compound	space group	theory	theoretical electronic band gap [eV]
Hf12Ga4Sn5B12	P321	r2SCAN meta-GGA	0.00
Cu2Al2TeSe3	Fmm2	HSE06+D3	1.83